[DFT (PBEsol)] (010) orthorhombic BaSr2FeO5 surface in #71, d_slab = 11.7 Å: surface formation energy = 1.29 J/m²
[HSE06 hybrid DFT] HfZr3N4 in P4/mmm, (110) surface, 6.8 Å film (remark: doubtful: it includes the strain energy of another functional's geometry): surface formation energy = 1.51 J/m²
[r2SCAN meta-GGA] (110) monoclinic Cs3BAs2 surface in #15, d_slab = 20.2 Å: surface formation energy = 0.19 J/m²
[N12] (10-10) hexagonal RhIn2 surface in #189, d_slab = 12.8 Å (remark: doubtful: it includes the strain energy of another functional's geometry): surface formation energy = 1.10 J/m²
[DFT-LDA] (010) monoclinic ordered Ga0.6Al0.4As0.8Sb0.2 surface in #8, d_slab = 8.2 Å (remark: doubtful: it includes the strain energy of another functional's geometry): surface formation energy = 0.78 J/m²
[r2SCAN meta-GGA] (101) tetragonal BaLa2O2 surface in #139, d_slab = 12.2 Å: surface formation energy = 0.56 J/m²
[AM05] (11-20) rhombohedral ordered In0.6Al0.4P0.6Sb0.4 surface in #160, d_slab = 8.4 Å (remark: doubtful: it includes the strain energy of another functional's geometry): surface formation energy = 0.49 J/m²
[DFT (PBEsol)] (100) monoclinic ZrHgS2 surface in #15, d_slab = 9.3 Å: surface formation energy = 0.43 J/m²
[PET-OMAD-S (machine-learned potential)] (10-10) trigonal Zr3RuRh2 surface in #164, d_slab = 4.0 Å: surface formation energy = 1.86 J/m²
[PBEsol+SOC] (110) cubic TiVFeCo surface in #216, d_slab = 4.1 Å (remark: doubtful: it includes the strain energy of another functional's geometry): surface formation energy = 2.31 J/m²
[HSE06 hybrid DFT] (010) monoclinic Ca2Pd2Bi surface in #15, d_slab = 11.3 Å (remark: doubtful: it includes the strain energy of another functional's geometry): surface formation energy = 0.73 J/m²
[HSE06 hybrid DFT] (110) tetragonal ZrTaIr2 surface in #123, d_slab = 10.5 Å (remark: doubtful: it includes the strain energy of another functional's geometry): surface formation energy = 2.54 J/m²